First-principles data

reaction Ru(C6H6)(chd)* → Ru(cyclo[CCHCHCHCHCH])(chd)* + H* on Ru(0001) precovered with 3.8 CO per nm², 1.59 nm² cell, chd: 1,3-cyclohexadiene; RPBE//rev-vdW-DF2 (remark: this method puts whole depositions too far uphill); energy of reaction with all species adsorbed separately: -1.10 eV
reaction CH<sub>3</sub>N(CH)CH<sub>2</sub>* + O* → CH<sub>3</sub>N(C)CH<sub>2</sub>* + OH* on the Mo(110) surface; optB88-vdW//rev-vdW-DF2 (remark: not checked against measurements); energy of reaction with all species adsorbed separately: 0.77 eV